First-principles data

We ran r2SCAN+rVV10 on RbPbBr3 in Cmcm and found that its hole mass in the heaviest direction is 1.08 mₑ, its holes' distance to the next band at their edge is 0.52 eV, its electrons' least distance to the next band, among the states near their edge is 0.00 eV and its holes' least distance to the next band, among the states near their edge is 0.39 eV.